Formula & Symmetry & Case & Method & Remark & Substitution energy [eV] \\
\hline
ZrIr$_2$Zn & Fm-3m, no. 225 & palladium substitutional on iridium, 1/16 substitution & mBEEF & doubtful: it includes the strain energy of another functional's geometry & -0.1 \\
Co$_2$Al$_5$ & P6$_3$/mmc, no. 194 & tin substitutional on cobalt (12-fold site), 1/8 substitution & DFT (LDA) & doubtful: it includes the strain energy of another functional's geometry & 4.2 \\
ScCo4Al8 & Immm & Pb substituting for Al (next to 5 Al, 4 Co and 1 Sc), 1 in 16 & r²SCAN+SOC & doubtful: it includes the strain energy of another functional's geometry & 2.0 \\
YPt$_4$Ga$_2$Al & R-3m, no. 166 & indium substitutional on aluminum, 1/4 substitution & DFT-PBEsol & doubtful: two programs disagree under PBEsol & 2.0 \\
L12 TaRh$_3$ & Pm-3m, no. 221 & antimony substitutional on rhodium, 1/24 substitution & PET-OMat-S (machine-learned potential) & - & 0.8 \\
B11 TiAu & P4/nmm & As substituting for Ti, 1 in 16 & r²SCAN+rVV10+SOC & doubtful: it includes the strain energy of another functional's geometry & 1.1 \\
ZrGe$_2$N$_4$ & R3m, no. 160 & indium substitutional on germanium (3-fold site), 1/8 substitution & DFT-PBEsol & - & 1.2 \\
BaCu$_2$O$_4$ & I4$_1$/a, no. 88 & chlorine substitutional on oxygen, 1/16 substitution & DFT-PBEsol & - & 1.0 \\
Bi$_6$TeO$_{12}$ & R-3, no. 148 & phosphorus substitutional on oxygen (next to 1 Te), 1/24 substitution & DFT-PBEsol & - & 4.6 \\
ordered Cd$_{0.5}$Zn$_{0.5}$SiAs$_2$ & I-4, no. 82 & mercury substitutional on zinc, 1/8 substitution & DFT-PBEsol & - & 0.6 \\
ordered Mg$_{0.5}$Zn$_{0.5}$Sc$_2$O$_4$ & R3m, no. 160 & lithium substitutional on zinc, 1/4 substitution & r²SCAN+rVV10 & - & 1.6 \\
LaPt$_3$Al$_2$ & P6/mmm, no. 191 & lead substitutional on aluminum, 1/12 substitution & BEEF-vdW & doubtful: it includes the strain energy of another functional's geometry & 2.7 \\
Sr$_3$Bi$_2$Se$_6$ & R-3m, no. 166 & tin substitutional on bismuth, 1/6 substitution & DFT-PBEsol & doubtful: it includes the strain energy of another functional's geometry & 0.5 \\
Ag3SbF12 & P-1 & O substituting for F (site 2 of 6), 1 in 24 & SevenNet-l3i5 (machine-learned potential) & - & 2.7 \\
LaSc$_5$Al$_4$ & P4/mmm, no. 123 & strontium substitutional on lanthanum, 1/4 substitution & DFT-HSE06 & - & 1.0 \\
HgZn$_2$SSe$_2$ & P3m1, no. 156 & lithium substitutional on mercury, 1/4 substitution & DFT-PBEsol & - & -1.5 \\
monoclinic UI2O8 & P2_1/c & O-site Cl (Cl_O) (site 2 of 4), 1-in-32 replacement & SevenNet-l3i5+D3(BJ) (machine-learned potential) & - & 1.3 \\
stibnite antimony trisulfide & Pnma, no. 62 & carbon substitutional on sulfur (2-fold site), 1/24 substitution & DFT-HSE06 & doubtful: it includes the strain energy of another functional's geometry & 5.2 \\
fluorite-type PtSn2 & Fm-3m & Ta substituting for Pt, 1 in 8 & DFT-HSE06 & doubtful & 3.1 \\
Hf$_2$Mn$_3$Fe & R-3m, no. 166 & magnesium substitutional on manganese, 1/12 substitution & MACE-MPA-0 (machine-learned potential) & - & 1.9 \\
ordered PdNiGe$_{1.25}$Si$_{0.75}$ & Pm, no. 6 & aluminum substitutional on nickel (next to 5 Ge, 3 Ni, 1 Pd and 1 Si), 1/8 substitution & BEEF-vdW & doubtful: it includes the strain energy of another functional's geometry & 1.3 \\
HfV8Mo3 & P3m1 & Mn substituting for V (site 4 of 4), 1 in 24 & PET-OMat-S (machine-learned potential) & - & -0.5 \\
Zr$_2$Ta$_2$WC$_5$ & Cm, no. 8 & aluminum substitutional on zirconium (site 2 of 2), 1/6 substitution & DFT-HSE06 & - & 3.0 \\
fergusonite LuNbO4 & C2/c & Pb substituting for Lu, 1 in 4 & r²SCAN+rVV10 & - & 8.3 \\